DFT results

| Formula | Symmetry | Functional | Result |
|---|---|---|---|
| ZnPbCs$_2$Br$_6$ | Fm-3m | r2SCAN+rVV10 | mean Cs Bader volume 40.0 Å³; mean Pb Bader volume 23.6 Å³; mean Zn Bader volume 11.4 Å³; mean Br Bader volume 37.8 Å³ |
| AlBaF$_6$ | R-3m | DFT (r2SCAN) | imaginary part of the dielectric constant due to interband transitions at 0.5 eV 7.8; imaginary part of the dielectric constant due to interband transitions at 0.75 eV 3.8; imaginary part of the dielectric constant due to interband transitions at 1 eV 2.6; imaginary part of the dielectric constant due to interband transitions at 1.25 eV 1.0; imaginary part of the dielectric constant due to interband transitions at 1.5 eV 0.40; imaginary part of the dielectric constant due to interband transitions at 2 eV 0.12 |
| Rh3PtSn2 | Pmc21 | DFT (r2SCAN) | hyperbolic window width 0.00 eV; average interband ε₂ between 800 and 2500 nm 43 |
| AlAg$_2$Ba | R-3m | DFT (r2SCAN) | EFG tensor eigenvalue V$_{zz}$ for Ba -12.3 ×10²¹ V/m²; (V$_{xx}$ − V$_{yy}$)/V$_{zz}$ at the Ba site 0.00; unsigned quadrupole coupling constant (QCC) of Ba 70.1 MHz; frequency of the uppermost Ba NQR line 35.0 MHz; EFG tensor eigenvalue V$_{zz}$ for Ag 12.4 ×10²¹ V/m²; (V$_{xx}$ − V$_{yy}$)/V$_{zz}$ at the Ag site 0.00 |
| RbKLi2S2 | P4mm | DFT (r2SCAN) | shortest Li–S distance 2.52 angstrom; shortest K–Li distance 3.21 angstrom; shortest Rb–Li distance 3.31 angstrom |
| Cs2HgWCl6 | R-3m | r2SCAN+U+rVV10 shifted to the HSE06 gap | refractive index for 589 nm light polarised normal to the c axis 1.84; c-axis refractive index at 589 nm 1.81 |
| CaAgSF | P4/nmm | DFT (r2SCAN) | EFG tensor eigenvalue V$_{zz}$ for S 4.86 ×10²¹ V/m²; (V$_{xx}$ − V$_{yy}$)/V$_{zz}$ at the S site 0.00; unsigned quadrupole coupling constant (QCC) of S 8.15 MHz; frequency of the uppermost S NQR line 4.08 MHz; EFG tensor eigenvalue V$_{zz}$ for F 0.27 ×10²¹ V/m²; (V$_{xx}$ − V$_{yy}$)/V$_{zz}$ at the F site 0.00 |
| PtPd$_3$Se$_8$ | R-3m | r2SCAN+rVV10 | average QTAIM charge of Pd 0.31 e; average QTAIM charge of Pt 0.19 e; average QTAIM charge of Se -0.14 e |
| IrTaGe | F-43m | DFT (r2SCAN) | 11 component of the elastic stiffness tensor in Voigt notation 299 GPa; 12 component of the elastic stiffness tensor in Voigt notation 175 GPa; 44 component of the elastic stiffness tensor in Voigt notation 106 GPa |
| Ba5Si3F | I4/mcm | DFT (r2SCAN) | σ$_{abs}$/V for a small spherical nanoparticle in water at λ = 400–700 nm 21 μm²/μm³; σ$_{abs}$/V for a small spherical nanoparticle in water at λ = 700–1350 nm 3.2 μm²/μm³ |
| Cs2Ag2Se3 | C2/c | r2SCAN+rVV10 | nearest-neighbour Se–Se distance 2.48 angstrom; shortest Ag–Se distance 2.49 angstrom; shortest Cs–Se distance 3.61 angstrom |
| BaPt6B3 | P1 | DFT (r2SCAN) | atomic volume 16 A^3/atom |